compound, space group, system, theory, remark, substitution energy E_sub [eV]
LuO2, C2/m, "Ti substituting for Lu, 1 in 8", GGA-PBEsol, -, 2.17
MgCrGaS4, Imma, "Br substituting for S (next to 1 Cr, 2 Ga and 1 Mg), 1 in 16", GGA-PBEsol, -, 0.24
Cu1 Mo1 Nb2, "P4/mmm, No. 123", "hafnium substituting for molybdenum (HfMo), 1 out of 8", r²SCAN+SOC, doubtful: it includes the strain energy of another functional's geometry, 0.84
Ag4 O4 S1 Te1, "P2_13, No. 198", "zinc substituting for silver (ZnAg) (3-fold site), 1 out of 16", MACE-MPA-0 (machine-learned potential), -, -1.05